Simulation summary

MgCr2O4 [Fd-3m]; Boltzmann equation in r2SCAN+U; wave-like tunneling fraction of the lattice thermal conductivity at 300 K from the Boltzmann transport equation with r2SCAN+U: 1.00 %; mean fractional linewidth ⟨Γ/ω⟩ at T = 300 K from the r2SCAN+U phonon Boltzmann equation: 0.40 %